Crystal & System & Functional & Remark & O K-edge XANES onset energy at σ = 0.25 Mb [eV] & O K-edge XAS centroid (528–548 eV) [eV] & Location of the 1st of 4 maxima in the O K-edge absorption cross-section [eV] & O K-edge XAS peak position (peak 2 of 4) [eV] & Photon energy at the 3rd of 4 O K-edge absorption maxima [eV] & O K-edge XAS peak position (4th of 4 peaks) [eV] \\
\hline
low-density amorphous structure of InGaZnO$_4$ at 5.24 grams per cubic centimetre & O atom (neighbours Ga at 1.75 Å (which has 3 O), Ga at 1.90 Å (4 O), Zn at 1.96 Å (4 O); 2.95 Å from the defect) at an O vacancy (charge +2; the missing O was bonded to 2 In and 1 Ga; nearest metals In at 2.4 Å, Ga at 2.5 Å, In at 2.6 Å, Ga at 3.2 Å and In at 3.4 Å), 1 eV broadening, energy scale calibrated to ZnO's measured peak & r2SCAN with a full core hole & such values missed their lab check; a learned potential made the glass & 531.31 & 538.70 & 531.8 & 533.5 & 535.5 & 537.6 \\